{"formula": "insertion reaction MoF₅ + SiF₂ → Mo(SiF₃)F₄ in the gas phase", "xc": "ωB97X-D3(BJ)", "Hirshfeld charge on Mo in the product [e]": 0.88, "Hirshfeld charge on Si in the product [e]": 0.48}
{"formula": "formation of Mo(BCl₂O)Cl₄ from MoOCl₃ and BCl₃ via gas-phase addition", "xc": "ωB97X-D3(BJ)", "Hirshfeld charge on Mo in the product [e]": 0.72, "Hirshfeld charge on B in the product [e]": 0.21}
{"formula": "the gas-phase reaction MoCp2 + Si(OOH)(OSiH3)3 → MoH(OOSi(OSiH3)3)Cp2", "case": "second reactant: a molecular model of a hydroperoxide; surface modeled: silica", "xc": "ωB97X-D3(BJ)", "Hirshfeld charge on Mo in the product [e]": 0.48}